First-principles data

- cesium bismuth telluride (CsBiTe₂) (R3̄m): r²SCAN magnetic moment per atom 0.00 μ_B/atom
- platinum vanadium oxide (PtVO₄) (Cmmm): r²SCAN magnetic moment per atom 0.00 μ_B/atom
- Dy-Cu-Sn compound Dy₂Cu₂Sn (Cmmm): r²SCAN (remark: 4f moments left out) magnetic moment per atom 0.00 μ_B/atom
- MgAl2GeN4 (I-42m): r2SCAN+rVV10 magnetic moment per atom 0.00 μ_B/atom